| crystal | system | method | largest ∠Cl–Zr–S [deg] |
|---|---|---|---|
| gaseous ZrCl3(StBu)⁻ | doublet, anion of: (tert-butanethiolato)trichlorozirconium | ωB97X-D3(BJ) | 112 |